Crystal  Space group  Case  Functional  Result
In2Ga4ScAlSe12  P1  +1.5% biaxial strain in (010), no Poisson relaxation  GGA-PBEsol  mean distance to the nearest neighbour 2.517 Å; shortest distance from Ga to its first shell of neighbours 2.442 Å; longest distance from Ga to its first shell of neighbours 2.758 Å
Hg5Se2Te3  R3m  using the Cd5Se2Te3 cell parameters  GGA-PBE  mean distance to the nearest neighbour 2.772 Å; mean distance from the Hg site to its 4 nearest neighbours 2.800 Å
AuAgPb3  C2  -4.5% uniaxial strain along [001], other dimensions held  r²SCAN  mean distance to the nearest neighbour 2.896 Å; shortest distance from Pb to its first shell of neighbours 2.848 Å; longest distance from Pb to its first shell of neighbours 3.703 Å
wurtzite MgTe  P63mc  +2.4% uniaxial strain along [0001], other dimensions held  GGA-PBE  mean distance to the nearest neighbour 2.835 Å; shortest distance from Te to its first shell of neighbours 2.835 Å; longest distance from Te to its first shell of neighbours 2.860 Å
In2GaSe4  -  freestanding sheet, biaxial in-plane strain ε = -1.5%  GGA-PBEsol  mean distance to the nearest neighbour 2.560 Å; height between the outermost atoms 10.34 Å; shortest distance from Ga to its first shell of neighbours 2.415 Å; longest distance from Ga to its first shell of neighbours 2.508 Å
LuTaS2Se2  -  freestanding sheet, biaxial in-plane strain ε = -0.5%  GGA-PBEsol  mean distance to the nearest neighbour 2.510 Å; height between the outermost atoms 3.071 Å; shortest distance from Se to its first shell of neighbours 2.573 Å; longest distance from Se to its first shell of neighbours 2.762 Å
NbSiCSn  Cm  using the GeSiCSn cell parameters  GGA-PBEsol  mean distance to the nearest neighbour 2.198 Å; mean distance from the Nb site to its 4 nearest neighbours 2.789 Å
orthorhombic PtSi  Pnma  +2.4% [100]/[001] shear strain  GGA-PBEsol  mean distance to the nearest neighbour 2.419 Å; shortest distance from Pt to its first shell of neighbours 2.400 Å; longest distance from Pt to its first shell of neighbours 2.911 Å
FeBr3  P6_3/mcm  using the FeCl3 cell parameters  rev-vdW-DF2  mean distance to the nearest neighbour 2.376 Å; mean distance from the Br site to its 2 nearest neighbours 2.376 Å
Sn2SSe3  -  freestanding sheet  GGA-PBEsol  mean distance to the nearest neighbour 2.647 Å; height between the outermost atoms 3.208 Å; lattice constant a 3.766 Å; lattice constant b 6.515 Å; mean distance from the Sn site to its 6 nearest neighbours 2.675 Å
Nb4Te3SSe4  -  sheet, +3.2% uniaxial strain along a shortest lattice vector, other dimensions held  LDA  mean distance to the nearest neighbour 2.566 Å; height between the outermost atoms 3.511 Å; shortest distance from Se to its first shell of neighbours 2.551 Å; longest distance from Se to its first shell of neighbours 2.600 Å
TiSeTe  R3m  using the MoSeTe cell parameters  PBE+D3(BJ)  mean distance to the nearest neighbour 2.594 Å; mean distance from the Ti site to its 6 nearest neighbours 2.640 Å
Mg2AuGe  F-43m  using the Mg2CuGe cell parameters  r²SCAN  mean distance to the nearest neighbour 2.803 Å; mean distance from the Au site to its 8 nearest neighbours 2.803 Å
Ga12P6BiSb4As  Cm  using the In12P6BiSb4As cell parameters  GGA-PBEsol  mean distance to the nearest neighbour 2.579 Å; mean distance from the Ga site to its 4 nearest neighbours 2.680 Å
BaSrTi2O6  Pm  +2.4% biaxial strain in (100), no Poisson relaxation  GGA-PBEsol  mean distance to the nearest neighbour 2.069 Å; shortest distance from Sr to its first shell of neighbours 2.659 Å; longest distance from Sr to its first shell of neighbours 2.909 Å
YSc3O6  R3  +4.5% biaxial strain in (11-20), no Poisson relaxation  GGA-PBE  mean distance to the nearest neighbour 2.131 Å; shortest distance from O to its first shell of neighbours 2.089 Å; longest distance from O to its first shell of neighbours 2.452 Å